Calculated properties

At the r²SCAN level, cleavage on the (100) plane of FeAl [Pm-3m] (remark: this method missed its lab check; a lower, probably false magnetic state was set aside; leaves out plastic flow and lattice trapping) shows a Griffith mode-I fracture toughness (lowest over the crack front's directions) of 1.20 MPa m^0.5 and a Griffith mode-I fracture toughness (highest over the crack front's directions) of 1.24 MPa m^0.5.
According to r²SCAN, cleavage on the (111) plane of Pt [Fm-3m] (remark: this method missed its lab check; a lower, probably false magnetic state was set aside; leaves out plastic flow and lattice trapping) has a Griffith mode-I fracture toughness (lowest over the crack front's directions) of 0.74 MPa m^0.5 and a Griffith mode-I fracture toughness (highest over the crack front's directions) of 0.75 MPa m^0.5.
According to r²SCAN, cleavage on the (001) plane of In [I4/mmm] (body-centred tetragonal structure) (remark: this method missed its lab check; in r2SCAN the structure is unstable, or nearly so, even before it's strained; leaves out plastic flow and lattice trapping) has a Griffith mode-I fracture toughness (lowest over the crack front's directions) of 0.102 MPa m^0.5 and a Griffith mode-I fracture toughness (highest over the crack front's directions) of 0.108 MPa m^0.5.
At the GGA-PBEsol level, cleavage along the (100) plane of cubic iron (Fe) [Im-3m] (remark: this method missed its lab check; leaves out plastic flow and lattice trapping) shows a Griffith mode-I fracture toughness (lowest over the crack front's directions) of 1.33 MPa m^0.5 and a Griffith mode-I fracture toughness (highest over the crack front's directions) of 1.36 MPa m^0.5.
At the r²SCAN level, cleavage along the (110) plane of cubic titanium carbide (TiC) [Fm-3m] (remark: this method missed its lab check; leaves out plastic flow and lattice trapping) shows a Griffith mode-I fracture toughness (lowest over the crack front's directions) of 1.65 MPa m^0.5 and a Griffith mode-I fracture toughness (highest over the crack front's directions) of 1.67 MPa m^0.5.
At the r²SCAN level, cleavage on the (210) plane of RuAl [Pm-3m] (remark: this method missed its lab check; r2SCAN probably overstates the clean faces' magnetism; leaves out plastic flow and lattice trapping) shows a Griffith mode-I fracture toughness (lowest over the crack front's directions) of 1.29 MPa m^0.5 and a Griffith mode-I fracture toughness (highest over the crack front's directions) of 1.32 MPa m^0.5.
According to r²SCAN, cleavage along the (110) plane of cubic copper (Cu) [Fm-3m] (remark: this method missed its lab check; leaves out plastic flow and lattice trapping) has a Griffith mode-I fracture toughness (lowest over the crack front's directions) of 0.75 MPa m^0.5 and a Griffith mode-I fracture toughness (highest over the crack front's directions) of 0.86 MPa m^0.5.
At the r²SCAN level, cleavage along the (10-10) plane of rhombohedral alumina (Al2O3) [R-3c] (corundum structure) (remark: this method missed its lab check; may depend on the slab's thickness; leaves out plastic flow and lattice trapping) shows a Griffith mode-I fracture toughness (lowest over the crack front's directions) of 1.47 MPa m^0.5 and a Griffith mode-I fracture toughness (highest over the crack front's directions) of 1.49 MPa m^0.5.
According to r²SCAN, cleavage on the (10-11) plane of Be [P63/mmc] (remark: this method missed its lab check; leaves out plastic flow and lattice trapping) has a Griffith mode-I fracture toughness (lowest over the crack front's directions) of 1.14 MPa m^0.5 and a Griffith mode-I fracture toughness (highest over the crack front's directions) of 1.16 MPa m^0.5.
At the r²SCAN level, cleavage along the (110) plane of cubic aluminum arsenide (AlAs) [F-43m] (remark: this method missed its lab check; leaves out plastic flow and lattice trapping) shows a Griffith mode-I fracture toughness (lowest over the crack front's directions) of 0.439 MPa m^0.5 and a Griffith mode-I fracture toughness (highest over the crack front's directions) of 0.473 MPa m^0.5.